formula, case, theory, remark, Si-29 contact hyperfine constant [MHz], anisotropic part b of the silicon-29 hyperfine interaction (where A∥ = a + 2b) [MHz]
Si, "B_Si–Siᵢ pair, charge 0, spin 1/2, about Cs symmetry, nucleus: Si with 1 B at 2.02 Å and 3 Si at 2.35 to 2.38 Å, 2.02 Å from the atom with the most spin", PBEsol on HSE06 geometries, this charge is never the stable one; the isotropic part lacks core polarization, -22.8, -0.44